Relaxed structures from a DFT study of the reaction O-H* + O-Ga(NMe2)2* → (O)2Ga(NMe2)* + HNMe2 (later ligand exchange; following O-H* + Ga(NMe2)3 → O-Ga(NMe2)2* + HNMe2; the grafted Ga is bonded to one O and one OH of the surface) on hydroxylated β-Ga2O3(010), with 5.8 terminal OH and 5.8 bridging OH per nm²

They can include metastable forms and reference structures, such as a clean host or a free molecule. Learned potentials proposed many of the starting structures, and made any amorphous part.

A slab (C4Ga49H43N2O88), relaxed in r2SCAN+rVV10 with the first 64 atoms held:
186
Lattice="11.595 0 0 -2.9132 11.8541 0 0 0 27.5" pbc="T T F"
H 0.086 2.013 6
H 5.876 2.017 6.003
H 3.481 5.823 6.08
H 9.279 5.826 6.08
H 0.776 6.104 6.14
H 6.575 6.106 6.142
H 3.143 9.469 6.338
H 8.938 9.467 6.337
O 2.661 6.245 6.365
O 8.458 6.245 6.366
O -0.102 5.953 6.536
O 5.697 5.956 6.537
O 2.764 10.25 6.752
O 8.56 10.249 6.751
O -0.211 1.915 6.909
O 5.583 1.913 6.912
H -0.789 7.461 7.334
H 5.008 7.463 7.335
H 4.661 0.448 7.402
H 10.461 0.448 7.402
H -1.98 11.414 7.382
H 3.818 11.414 7.382
H 4.384 3.201 7.571
H 10.173 3.206 7.567
Ga 0.117 4.928 8.009
Ga 5.914 4.929 8.009
Ga 2.827 6.977 7.999
Ga 8.624 6.977 8
O 1.466 0.061 8.066
O 7.263 0.061 8.067
O -1.32 7.886 8.054
O 4.477 7.888 8.054
O 1.3 11.826 8.139
O 7.098 11.827 8.137
O 1.547 3.789 8.156
O 7.344 3.789 8.156
O 4.306 3.982 8.152
O 10.102 3.982 8.155
O 1.374 8.075 8.207
O 7.172 8.075 8.207
Ga 1.709 9.922 8.244
Ga 7.506 9.922 8.243
Ga 1.116 1.959 8.26
Ga 6.912 1.959 8.261
Ga 2.921 4.041 9.534
Ga 8.717 4.042 9.535
Ga 4.236 1.048 9.645
Ga 10.034 1.049 9.644
O 2.686 2.036 9.598
O 8.483 2.036 9.598
O 0.06 5.902 9.586
O 5.857 5.903 9.587
O 2.857 5.961 9.554
O 8.654 5.961 9.555
Ga -0.029 7.827 9.558
Ga 5.768 7.827 9.558
O 0.17 9.835 9.603
O 5.967 9.835 9.604
Ga -1.381 10.825 9.586
Ga 4.416 10.825 9.586
O 2.834 9.941 9.747
O 8.632 9.941 9.747
O 0.026 1.931 9.768
O 5.823 1.93 9.769
O 4.141 3.987 11.047
O -1.284 7.87 11.044
O 1.537 3.855 11.126
O 7.333 3.852 11.149
O 9.93 3.977 11.081
Ga -0.052 4.833 11.071
Ga 5.759 4.842 11.076
Ga 2.908 6.99 11.084
Ga 8.694 7.008 11.061
O 4.504 7.889 11.05
O 1.336 7.997 11.139
O 7.128 8.018 11.13
O 4.396 11.829 11.144
O 4.28 0.043 11.186
O 10.069 0.051 11.186
Ga 1.328 1.869 11.218
Ga 7.122 1.889 11.222
Ga 1.555 9.987 11.207
Ga 7.351 9.993 11.206
O -1.396 11.814 11.154
O 2.761 2.048 12.644
Ga 2.951 4.045 12.553
Ga 8.781 4.054 12.646
O 0.046 5.866 12.595
O 5.829 5.914 12.572
O 2.845 5.975 12.623
O 8.607 5.967 12.573
Ga -0.09 7.784 12.551
Ga 5.673 7.826 12.572
O 0.114 9.779 12.64
O 5.899 9.807 12.635
Ga 4.345 1.069 12.724
Ga 10.144 1.082 12.718
O 0.155 1.949 12.733
O 8.564 2.072 12.67
O 2.73 9.911 12.728
O 8.523 9.954 12.73
Ga -1.45 10.805 12.702
Ga 4.327 10.814 12.683
O 5.963 1.922 12.752
O 4.268 3.96 13.956
O -1.346 7.849 14.009
Ga -0.002 4.826 14.11
Ga 5.832 4.896 14.098
Ga 8.66 6.977 14.089
O 4.456 7.876 14.124
O 7.118 7.989 14.093
O 10.073 0.059 14.24
Ga 7.23 1.911 14.237
O 1.593 3.878 14.168
O 7.373 3.913 14.222
O 9.956 4.069 14.16
Ga 2.899 6.954 14.187
O 1.308 7.916 14.196
Ga 1.466 9.929 14.205
Ga 7.257 10.009 14.203
O -1.432 11.829 14.249
O 4.379 11.82 14.225
O 1.355 11.852 14.223
Ga 1.395 1.897 14.254
Ga 3.257 3.951 15.5
Ga 5.813 7.82 15.51
Ga -0.241 7.858 15.519
O 2.819 2.129 15.607
O 5.677 5.937 15.569
O 0.063 9.71 15.56
O 5.859 9.721 15.576
O 5.879 1.824 15.742
O 0.041 1.962 15.665
O 8.55 2.158 15.655
O 2.786 5.817 15.726
O 0.191 5.928 15.65
O 8.67 6.04 15.665
O 2.757 9.827 15.73
O 8.543 9.896 15.714
Ga 4.386 10.761 15.74
Ga 4.194 0.938 15.809
Ga 10.003 1.067 15.799
Ga 8.748 4.075 15.838
Ga -1.401 10.794 15.785
H 1.816 5.85 15.931
H -0.121 2.811 16.142
H -0.343 5.414 16.329
H 9.192 6.564 16.331
H 6.448 1.333 16.389
H 2.209 10.225 16.445
H 8.007 10.281 16.444
H 5.187 3.159 16.568
O 10.443 4.055 16.806
O 4.594 3.888 16.851
O -1.243 7.57 17.047
O 4.336 11.801 17.244
O 10.179 0.017 17.268
O 6.387 7.501 17.264
O 1.493 11.77 17.288
Ga 5.777 5.417 17.39
O -1.24 11.495 17.434
H -1.573 8.376 17.456
N 7.533 4.435 17.601
H 0.885 0.132 17.697
H 0.611 11.628 17.679
H 3.517 11.635 17.735
H 6.394 11.745 17.669
H 6.697 2.483 17.817
H 10.366 4.005 17.762
H 6.228 8.181 17.922
H 8.513 6.276 18.106
C 7.295 3.193 18.372
H 8.247 2.704 18.608
C 8.26 5.319 18.551
H 3.461 4.212 18.812
H 9.176 4.846 18.919
H 2.797 5.857 18.921
N 4.929 5.699 19.034
H 6.776 3.422 19.309
C 3.597 5.183 19.282
H 7.633 5.496 19.431
H 4.52 7.762 19.461
C 5.142 6.908 19.796
H 6.188 7.222 19.772
H 3.439 5.058 20.362
H 4.888 6.736 20.851

A slab (C4Ga49H43N2O88), relaxed in r2SCAN+rVV10 with the first 64 atoms held:
186
Lattice="11.595 0 0 -2.9132 11.8541 0 0 0 27.5" pbc="T T F"
H 0.086 2.013 6
H 5.876 2.017 6.003
H 3.481 5.823 6.08
H 9.279 5.826 6.08
H 0.776 6.104 6.14
H 6.575 6.106 6.142
H 3.143 9.469 6.338
H 8.938 9.467 6.337
O 2.661 6.245 6.365
O 8.458 6.245 6.366
O -0.102 5.953 6.536
O 5.697 5.956 6.537
O 2.764 10.25 6.752
O 8.56 10.249 6.751
O -0.211 1.915 6.909
O 5.583 1.913 6.912
H -0.789 7.461 7.334
H 5.008 7.463 7.335
H 4.661 0.448 7.402
H 10.461 0.448 7.402
H -1.98 11.414 7.382
H 3.818 11.414 7.382
H 4.384 3.201 7.571
H 10.173 3.206 7.567
Ga 0.117 4.928 8.009
Ga 5.914 4.929 8.009
Ga 2.827 6.977 7.999
Ga 8.624 6.977 8
O 1.466 0.061 8.066
O 7.263 0.061 8.067
O -1.32 7.886 8.054
O 4.477 7.888 8.054
O 1.3 11.826 8.139
O 7.098 11.827 8.137
O 1.547 3.789 8.156
O 7.344 3.789 8.156
O 4.306 3.982 8.152
O 10.102 3.982 8.155
O 1.374 8.075 8.207
O 7.172 8.075 8.207
Ga 1.709 9.922 8.244
Ga 7.506 9.922 8.243
Ga 1.116 1.959 8.26
Ga 6.912 1.959 8.261
Ga 2.921 4.041 9.534
Ga 8.717 4.042 9.535
Ga 4.236 1.048 9.645
Ga 10.034 1.049 9.644
O 2.686 2.036 9.598
O 8.483 2.036 9.598
O 0.06 5.902 9.586
O 5.857 5.903 9.587
O 2.857 5.961 9.554
O 8.654 5.961 9.555
Ga -0.029 7.827 9.558
Ga 5.768 7.827 9.558
O 0.17 9.835 9.603
O 5.967 9.835 9.604
Ga -1.381 10.825 9.586
Ga 4.416 10.825 9.586
O 2.834 9.941 9.747
O 8.632 9.941 9.747
O 0.026 1.931 9.768
O 5.823 1.93 9.769
O -1.282 7.877 11.043
O 1.536 3.856 11.128
O 7.335 3.852 11.144
O 4.141 3.989 11.053
O 9.933 3.975 11.077
Ga -0.052 4.835 11.072
Ga 5.76 4.843 11.081
Ga 2.906 6.992 11.079
Ga 8.698 7.012 11.057
O 4.505 7.885 11.052
O 1.336 8.002 11.138
O 7.128 8.014 11.13
O 4.396 11.824 11.146
O 4.278 0.045 11.186
O 10.07 0.049 11.186
Ga 1.326 1.872 11.22
Ga 7.123 1.885 11.217
Ga 1.553 9.989 11.208
Ga 7.35 9.991 11.208
O -1.4 11.816 11.154
O 2.76 2.055 12.647
Ga 2.952 4.05 12.559
Ga 8.778 4.053 12.636
O 0.043 5.875 12.591
O 5.827 5.902 12.589
O 2.842 5.979 12.616
O 8.61 5.966 12.563
Ga -0.09 7.796 12.555
Ga 5.674 7.817 12.573
O 0.109 9.792 12.642
O 5.901 9.798 12.637
Ga 4.344 1.073 12.721
Ga 10.145 1.077 12.72
O 0.154 1.948 12.735
O 5.961 1.927 12.74
O 8.565 2.068 12.665
O 2.725 9.915 12.732
O 8.52 9.949 12.733
Ga -1.459 10.81 12.705
Ga 4.329 10.805 12.684
O 4.252 3.96 13.987
O -1.36 7.857 14.005
O 9.957 4.072 14.149
Ga -0.007 4.838 14.105
Ga 5.826 4.875 14.114
Ga 8.659 6.965 14.083
O 4.461 7.87 14.123
O 7.114 7.97 14.099
O 4.266 0.021 14.232
O 10.075 0.05 14.241
Ga 7.231 1.9 14.224
O 1.581 3.884 14.17
O 7.384 3.92 14.207
Ga 2.884 6.981 14.166
O 1.289 7.938 14.183
Ga 1.457 9.952 14.211
Ga 7.256 9.998 14.21
O 4.39 11.809 14.223
Ga 1.396 1.901 14.259
O -1.436 11.835 14.251
Ga 3.215 3.981 15.511
Ga 5.815 7.799 15.511
Ga -0.267 7.875 15.52
O 2.808 2.147 15.621
O 8.562 2.153 15.64
O 0.16 5.947 15.645
O 5.608 5.896 15.6
O 0.061 9.72 15.574
O 5.857 9.699 15.584
O 5.904 1.882 15.676
O 0.038 1.964 15.668
O 2.744 5.862 15.683
O 8.637 6.023 15.659
O 2.754 9.841 15.729
O 8.551 9.904 15.719
Ga 4.244 1.02 15.795
Ga 10.007 1.056 15.799
Ga 8.748 4.063 15.805
Ga -1.395 10.816 15.795
Ga 4.393 10.764 15.751
H 1.776 5.897 15.895
H -0.129 2.813 16.14
H -0.374 5.425 16.319
H 9.146 6.56 16.329
H 6.468 1.509 16.383
H 2.213 10.232 16.449
H 8.011 10.287 16.448
O 10.429 4.068 16.797
O 4.361 4.019 17.01
O -1.295 7.575 17.033
O 6.512 7.444 17.227
O 4.43 0.027 17.3
O 10.182 0.012 17.272
O 4.387 11.747 17.284
Ga 5.845 5.466 17.419
H -1.665 8.376 17.417
O -1.235 11.519 17.444
N 7.511 4.384 17.615
H 0.882 0.142 17.706
H 4.082 3.458 17.739
H 0.627 11.718 17.667
H 3.525 11.673 17.722
H 6.393 11.72 17.661
H 10.342 4.041 17.752
H 6.332 2.63 17.853
H 6.351 8.042 17.962
H 4.037 7.605 18.076
H 8.051 2.398 18.184
H 8.759 6.05 18.151
C 7.214 3.094 18.285
H 2.95 6.277 18.499
C 8.309 5.169 18.599
C 3.845 6.836 18.83
H 9.099 4.55 19.039
N 5.009 5.989 19.034
H 7.025 3.244 19.351
H 7.674 5.497 19.43
H 3.847 4.315 19.724
H 3.578 7.349 19.765
C 4.686 4.979 20.016
H 5.549 4.35 20.24
H 4.378 5.453 20.958

A slab (C4Ga49H43N2O88), relaxed in r2SCAN+rVV10 with the first 64 atoms held:
186
Lattice="11.595 0 0 -2.9132 11.8541 0 0 0 27.5" pbc="T T F"
H 0.086 2.013 6
H 5.876 2.017 6.003
H 3.481 5.823 6.08
H 9.279 5.826 6.08
H 0.776 6.104 6.14
H 6.575 6.106 6.142
H 3.143 9.469 6.338
H 8.938 9.467 6.337
O 2.661 6.245 6.365
O 8.458 6.245 6.366
O -0.102 5.953 6.536
O 5.697 5.956 6.537
O 2.764 10.25 6.752
O 8.56 10.249 6.751
O -0.211 1.915 6.909
O 5.583 1.913 6.912
H -0.789 7.461 7.334
H 5.008 7.463 7.335
H 4.661 0.448 7.402
H 10.461 0.448 7.402
H -1.98 11.414 7.382
H 3.818 11.414 7.382
H 4.384 3.201 7.571
H 10.173 3.206 7.567
Ga 0.117 4.928 8.009
Ga 5.914 4.929 8.009
Ga 2.827 6.977 7.999
Ga 8.624 6.977 8
O 1.466 0.061 8.066
O 7.263 0.061 8.067
O -1.32 7.886 8.054
O 4.477 7.888 8.054
O 1.3 11.826 8.139
O 7.098 11.827 8.137
O 1.547 3.789 8.156
O 7.344 3.789 8.156
O 4.306 3.982 8.152
O 10.102 3.982 8.155
O 1.374 8.075 8.207
O 7.172 8.075 8.207
Ga 1.709 9.922 8.244
Ga 7.506 9.922 8.243
Ga 1.116 1.959 8.26
Ga 6.912 1.959 8.261
Ga 2.921 4.041 9.534
Ga 8.717 4.042 9.535
Ga 4.236 1.048 9.645
Ga 10.034 1.049 9.644
O 2.686 2.036 9.598
O 8.483 2.036 9.598
O 0.06 5.902 9.586
O 5.857 5.903 9.587
O 2.857 5.961 9.554
O 8.654 5.961 9.555
Ga -0.029 7.827 9.558
Ga 5.768 7.827 9.558
O 0.17 9.835 9.603
O 5.967 9.835 9.604
Ga -1.381 10.825 9.586
Ga 4.416 10.825 9.586
O 2.834 9.941 9.747
O 8.632 9.941 9.747
O 0.026 1.931 9.768
O 5.823 1.93 9.769
O -1.282 7.878 11.043
O 1.537 3.857 11.127
O 7.334 3.852 11.143
O 4.14 3.99 11.055
O 9.933 3.974 11.076
Ga -0.051 4.833 11.071
Ga 5.76 4.843 11.079
Ga 2.907 6.991 11.08
Ga 8.698 7.013 11.056
O 4.505 7.885 11.052
O 1.337 8.002 11.139
O 7.128 8.014 11.131
O 4.397 11.823 11.147
O 4.278 0.045 11.188
O 10.069 0.048 11.185
Ga 1.328 1.872 11.219
Ga 7.122 1.884 11.217
Ga 1.555 9.99 11.21
Ga 7.349 9.991 11.208
O -1.399 11.815 11.153
O 2.762 2.055 12.643
Ga 2.952 4.048 12.564
Ga 8.777 4.052 12.631
O 0.043 5.875 12.589
O 5.828 5.904 12.585
O 2.843 5.978 12.617
O 8.61 5.965 12.562
Ga -0.087 7.796 12.554
Ga 5.674 7.819 12.574
O 0.112 9.792 12.644
O 5.901 9.798 12.638
Ga 4.344 1.069 12.728
Ga 10.146 1.077 12.718
O 0.154 1.948 12.732
O 5.96 1.927 12.74
O 8.565 2.067 12.664
O 2.726 9.917 12.734
O 8.521 9.948 12.732
Ga -1.457 10.807 12.702
Ga 4.33 10.806 12.688
O 4.254 3.964 13.995
O -1.36 7.855 14.003
O 9.959 4.068 14.144
Ga -0.005 4.834 14.099
Ga 5.83 4.875 14.107
Ga 8.658 6.962 14.082
O 4.462 7.867 14.128
O 7.118 7.975 14.101
O 4.273 0.027 14.245
O 10.073 0.051 14.239
Ga 7.229 1.897 14.221
O 1.582 3.883 14.167
O 7.388 3.92 14.202
Ga 2.885 6.977 14.169
O 1.292 7.936 14.185
Ga 1.463 9.958 14.216
Ga 7.262 10.001 14.211
O -1.437 11.832 14.244
O 4.389 11.81 14.228
Ga 1.397 1.897 14.253
Ga 3.225 3.964 15.526
Ga 5.819 7.809 15.514
Ga -0.263 7.875 15.514
O 2.802 2.136 15.604
O 8.556 2.15 15.645
O 0.159 5.943 15.64
O 5.64 5.91 15.589
O 0.061 9.718 15.572
O 5.863 9.704 15.583
O 5.894 1.914 15.664
O 0.036 1.958 15.664
O 2.735 5.852 15.687
O 8.637 6.019 15.66
O 2.757 9.842 15.731
O 8.554 9.914 15.726
Ga 4.245 1.03 15.815
Ga 10.004 1.053 15.799
Ga 8.754 4.057 15.79
Ga -1.388 10.822 15.793
Ga 4.395 10.767 15.759
H 1.761 5.882 15.878
H -0.127 2.808 16.134
H -0.373 5.421 16.315
H 9.16 6.554 16.321
H 6.457 1.616 16.401
H 2.218 10.251 16.446
H 8.015 10.313 16.449
O 10.429 4.064 16.789
O 4.368 3.961 17.022
O -1.295 7.573 17.027
O 10.179 0.01 17.271
O 6.465 7.463 17.258
O 4.412 11.718 17.308
O 1.546 11.847 17.286
Ga 5.835 5.429 17.386
H -1.682 8.374 17.393
O -1.214 11.526 17.439
N 7.501 4.381 17.619
H 0.921 0.182 17.695
H 10.342 4.022 17.744
H 0.664 11.697 17.675
H 3.536 11.688 17.722
H 6.387 11.717 17.655
H 3.44 6.947 17.761
H 6.26 2.675 17.901
H 3.949 4.214 17.868
H 6.337 8.14 17.928
H 8.798 6.023 18.113
H 7.984 2.388 18.217
C 7.168 3.109 18.311
C 8.33 5.161 18.577
C 3.85 6.896 18.773
N 4.732 5.749 18.918
H 9.109 4.524 19.014
H 4.342 7.862 18.989
H 6.987 3.285 19.376
H 7.73 5.513 19.42
H 3.005 6.817 19.471
C 5.279 5.725 20.259
H 5.863 4.82 20.431
H 5.921 6.596 20.492
H 4.465 5.732 20.996

A slab (C4Ga49H43N2O88), relaxed in r2SCAN+rVV10 with the first 64 atoms held:
186
Lattice="11.595 0 0 -2.9132 11.8541 0 0 0 27.5" pbc="T T F"
H 0.086 2.013 6
H 5.876 2.017 6.003
H 3.481 5.823 6.08
H 9.279 5.826 6.08
H 0.776 6.104 6.14
H 6.575 6.106 6.142
H 3.143 9.469 6.338
H 8.938 9.467 6.337
O 2.661 6.245 6.366
O 8.458 6.245 6.366
O -0.102 5.953 6.536
O 5.697 5.956 6.538
O 2.764 10.25 6.752
O 8.56 10.249 6.75
O -0.211 1.915 6.909
O 5.583 1.913 6.912
H -0.789 7.461 7.334
H 5.008 7.463 7.335
H 4.661 0.448 7.402
H 10.461 0.448 7.402
H -1.98 11.414 7.382
H 3.818 11.414 7.382
H 4.384 3.201 7.571
H 10.173 3.206 7.567
Ga 0.117 4.928 8.009
Ga 5.914 4.929 8.009
Ga 2.827 6.977 7.999
Ga 8.624 6.977 8
O 1.466 0.061 8.066
O 7.262 0.062 8.067
O -1.32 7.886 8.054
O 4.476 7.888 8.054
O 1.3 11.826 8.138
O 7.098 11.827 8.137
O 1.547 3.789 8.156
O 7.344 3.789 8.156
O 4.306 3.982 8.152
O 10.102 3.982 8.155
O 1.374 8.075 8.206
O 7.172 8.075 8.206
Ga 1.709 9.922 8.244
Ga 7.506 9.922 8.244
Ga 1.116 1.959 8.26
Ga 6.912 1.959 8.261
Ga 2.921 4.041 9.534
Ga 8.717 4.042 9.535
Ga 4.236 1.048 9.644
Ga 10.034 1.049 9.644
O 2.686 2.036 9.598
O 8.483 2.036 9.598
O 0.06 5.902 9.586
O 5.857 5.903 9.587
O 2.857 5.961 9.554
O 8.654 5.961 9.554
Ga -0.03 7.827 9.558
Ga 5.768 7.827 9.558
O 0.17 9.834 9.603
O 5.967 9.835 9.604
Ga -1.381 10.825 9.586
Ga 4.416 10.825 9.586
O 2.834 9.941 9.747
O 8.632 9.941 9.747
O 0.026 1.931 9.768
O 5.823 1.93 9.769
O 4.152 3.982 11.047
O 9.951 3.974 11.039
O -1.293 7.888 11.037
O 7.337 3.846 11.123
O 1.541 3.851 11.135
Ga -0.037 4.839 11.07
Ga 5.764 4.845 11.073
Ga 2.907 7.004 11.077
Ga 8.69 7.015 11.065
O 4.514 7.877 11.062
O 1.335 8.018 11.139
O 7.123 8.015 11.148
O 4.274 0.043 11.188
O 10.069 0.04 11.18
Ga 1.33 1.87 11.216
Ga 7.125 1.866 11.217
Ga 1.557 9.991 11.214
Ga 7.342 9.981 11.211
O -1.396 11.814 11.155
O 4.392 11.809 11.16
Ga 8.773 4.042 12.543
O 8.572 2.057 12.647
Ga 2.985 4.05 12.559
O 0.062 5.92 12.562
O 5.854 5.897 12.58
O 2.828 5.969 12.601
O 8.622 5.958 12.571
Ga -0.12 7.825 12.552
Ga 5.657 7.812 12.633
Ga 4.346 1.063 12.729
Ga 10.145 1.056 12.72
O 0.167 1.911 12.731
O 5.962 1.918 12.737
O 2.772 2.063 12.656
O 0.091 9.796 12.663
O 5.888 9.798 12.657
O 8.501 9.94 12.741
Ga -1.485 10.808 12.704
Ga 4.323 10.815 12.72
O 2.713 9.934 12.755
O 4.282 3.991 14.007
O 10.102 4.029 13.958
O -1.422 7.836 14.018
O 7.425 3.9 14.136
Ga 0.087 4.931 14.092
Ga 5.869 4.891 14.097
Ga 8.589 6.927 14.125
O 4.457 7.822 14.118
O 10.052 0.033 14.242
Ga 1.394 1.904 14.242
Ga 7.207 1.908 14.245
O 1.614 3.91 14.162
Ga 2.862 6.967 14.153
O 1.273 7.946 14.18
O 7.061 7.934 14.207
Ga 7.213 9.942 14.22
Ga 1.453 9.951 14.238
O 4.261 0.026 14.252
O -1.419 11.832 14.253
O 4.35 11.84 14.264
Ga 3.172 3.992 15.504
Ga 9.043 3.998 15.48
Ga -0.298 7.84 15.492
O 0.029 1.965 15.637
O 2.76 2.156 15.628
O 8.582 2.183 15.62
O 0.046 5.989 15.642
O 0.034 9.668 15.61
O 5.837 9.718 15.592
O 5.822 1.967 15.651
O 2.797 5.852 15.662
O 5.828 5.868 15.669
O 8.627 5.867 15.661
O 8.525 9.94 15.7
Ga 4.204 1.041 15.801
Ga 10.007 1.044 15.794
Ga 5.608 7.835 15.789
O 2.719 9.949 15.785
Ga -1.404 10.804 15.779
Ga 4.405 10.816 15.812
H 5.761 2.743 16.235
H -0.044 2.754 16.212
H 5.303 5.343 16.323
H -0.432 5.375 16.289
H 3.303 6.442 16.335
H 7.992 10.437 16.37
H 2.186 10.428 16.475
H 3.45 8.411 16.693
O 10.42 4.053 16.782
O 4.46 4.003 16.909
O 4.052 7.673 16.874
O -1.472 7.789 17.105
O 4.392 0.003 17.271
O 10.251 0.029 17.269
Ga 8.548 6.697 17.313
O 4.59 11.583 17.434
H -1.505 8.658 17.528
O -1.274 11.384 17.485
H 10.06 4.489 17.606
N 6.871 7.63 17.602
H 0.597 11.682 17.648
H 0.847 0.016 17.748
H 6.698 0.178 17.716
H 6.458 11.724 17.657
H 4.107 3.948 17.8
H 7.796 9.535 17.874
H 7.592 3.98 17.961
H 5.93 5.775 18.114
C 7.058 8.897 18.343
H 6.112 9.443 18.396
C 6.118 6.756 18.544
N 9.004 5.41 18.621
H 5.16 7.219 18.774
C 8.125 4.275 18.872
H 8.709 3.403 19.196
H 7.392 8.693 19.368
H 6.687 6.621 19.469
H 7.368 4.474 19.643
H -1.276 6.696 19.634
C 9.632 5.876 19.848
H 10.212 5.068 20.312
H 8.903 6.221 20.598

A slab (C2Ga49H36NO88), relaxed in r2SCAN+rVV10 with the first 64 atoms held:
176
Lattice="11.595 0 0 -2.9132 11.8541 0 0 0 27.5" pbc="T T F"
H 0.086 2.013 6
H 5.876 2.017 6.003
H 3.481 5.823 6.08
H 9.279 5.826 6.08
H 0.776 6.104 6.14
H 6.575 6.106 6.142
H 3.143 9.469 6.338
H 8.938 9.467 6.337
O 2.661 6.245 6.366
O 8.458 6.245 6.366
O -0.102 5.953 6.536
O 5.697 5.956 6.538
O 2.764 10.25 6.752
O 8.56 10.249 6.75
O -0.211 1.915 6.909
O 5.583 1.913 6.912
H -0.789 7.461 7.334
H 5.008 7.463 7.335
H 4.661 0.448 7.402
H 10.461 0.448 7.402
H -1.98 11.414 7.382
H 3.818 11.414 7.382
H 4.384 3.201 7.571
H 10.173 3.206 7.567
Ga 0.117 4.928 8.009
Ga 5.914 4.929 8.009
Ga 2.827 6.977 7.999
Ga 8.624 6.977 8
O 1.466 0.061 8.066
O 7.262 0.062 8.067
O -1.32 7.886 8.054
O 4.476 7.888 8.054
O 1.3 11.826 8.138
O 7.098 11.827 8.137
O 1.547 3.789 8.156
O 7.344 3.789 8.156
O 4.306 3.982 8.152
O 10.102 3.982 8.155
O 1.374 8.075 8.206
O 7.172 8.075 8.206
Ga 1.709 9.922 8.244
Ga 7.506 9.922 8.244
Ga 1.116 1.959 8.26
Ga 6.912 1.959 8.261
Ga 2.921 4.041 9.534
Ga 8.717 4.042 9.535
Ga 4.236 1.048 9.644
Ga 10.034 1.049 9.644
O 2.686 2.036 9.598
O 8.483 2.036 9.598
O 0.06 5.902 9.586
O 5.857 5.903 9.587
O 2.857 5.961 9.554
O 8.654 5.961 9.554
Ga -0.03 7.827 9.558
Ga 5.768 7.827 9.558
O 0.17 9.834 9.603
O 5.967 9.835 9.604
Ga -1.381 10.825 9.586
Ga 4.416 10.825 9.586
O 2.834 9.941 9.747
O 8.632 9.941 9.747
O 0.026 1.931 9.768
O 5.823 1.93 9.769
O 9.958 3.991 11.044
O -1.3 7.867 11.035
O 4.509 7.885 11.041
O 7.344 3.848 11.125
O 1.536 3.86 11.139
O 4.145 3.977 11.052
Ga 5.76 4.828 11.061
Ga -0.032 4.869 11.107
Ga 2.9 7.013 11.064
Ga 8.692 6.979 11.1
O 1.326 8.012 11.131
O 7.133 8.005 11.145
O 10.072 0.04 11.183
O 4.267 0.053 11.188
Ga 1.319 1.876 11.219
Ga 7.135 1.867 11.212
Ga 1.542 9.994 11.203
Ga 7.356 9.985 11.214
O -1.402 11.82 11.154
O 4.403 11.811 11.155
Ga 8.8 4.037 12.549
Ga -0.138 7.821 12.549
O 8.575 2.053 12.648
Ga 2.957 4.064 12.558
O 0.04 5.909 12.631
O 5.846 5.895 12.561
O 8.615 5.948 12.632
O 2.815 5.975 12.584
Ga 5.689 7.806 12.561
O 0.093 9.805 12.63
Ga 4.333 1.089 12.718
Ga 10.148 1.051 12.727
O 0.161 1.921 12.737
O 5.959 1.925 12.72
O 2.755 2.086 12.666
O 5.906 9.779 12.655
O 2.718 9.937 12.724
O 8.514 9.944 12.747
Ga -1.472 10.822 12.713
Ga 4.338 10.792 12.697
O 4.253 4.026 14.002
O 10.091 3.997 14.012
O 4.414 7.835 14.023
O -1.429 7.869 14.007
O 7.391 3.874 14.129
Ga 5.853 4.885 14.076
Ga 2.818 6.968 14.128
O 1.273 7.97 14.129
O 10.068 0.006 14.243
O 4.272 0.062 14.237
Ga 7.168 1.859 14.232
O 1.584 3.954 14.222
Ga 0.031 4.986 14.238
Ga 8.637 6.877 14.242
O 7.091 7.916 14.207
Ga 7.272 9.928 14.239
Ga 1.474 9.999 14.201
O 4.357 11.803 14.248
Ga 1.386 1.922 14.252
O -1.441 11.846 14.256
Ga 8.89 3.944 15.432
Ga -0.222 7.913 15.439
Ga 3.164 4.015 15.515
Ga 5.537 7.832 15.531
O 0.083 9.756 15.53
O -0.002 1.954 15.636
O 5.792 1.983 15.621
O 8.535 2.111 15.6
O 2.757 2.176 15.628
O 5.922 5.923 15.609
O 5.865 9.686 15.586
O 2.827 5.921 15.679
O 2.755 9.886 15.722
Ga 4.187 1.04 15.814
Ga 9.985 1.004 15.794
O 8.735 5.806 15.768
O -0.041 6.037 15.771
O 8.565 9.906 15.787
Ga -1.37 10.836 15.81
Ga 4.409 10.78 15.797
H -0.026 2.725 16.222
H 5.739 2.764 16.201
H 5.45 5.445 16.332
H 3.371 6.419 16.358
H 2.22 10.306 16.438
H 8.026 10.374 16.476
H 9.408 8.421 16.777
O 10.119 3.922 16.934
O 4.495 4.054 16.861
O 4.477 7.51 17.02
O -1.389 7.897 16.954
Ga -1.446 5.947 17.121
O 4.46 0.003 17.267
O 10.232 0.003 17.279
H 4.122 8.294 17.448
O 4.568 11.525 17.426
O -1.204 11.61 17.42
H 0.874 0.136 17.718
H 6.651 0.077 17.708
H 9.765 3.519 17.734
H 0.686 11.697 17.692
H 6.446 11.676 17.672
H 4.201 4.044 17.775
N -1.364 5.893 18.956
H -0.434 4.007 19.139
H 9.506 7.848 19.205
C -0.946 4.757 19.744
C 9.803 6.988 19.8
H 9.814 4.266 20.272
H 8.953 6.7 20.437
H -0.231 5.07 20.519
H -0.983 7.315 20.47
